DFT results

* VTaCa2O6 in P-1: HSE06 calculated band gap E_g 2.7 eV
* C30H26Co3O16 in P-1: HSE06 calculated band gap E_g 2.9 eV
* Cs3K2AgSb2 in R-3m: r2SCAN+rVV10 calculated band gap E_g 1.6 eV
* KInS2O8 in C2/m: HSE06 calculated band gap E_g 6.0 eV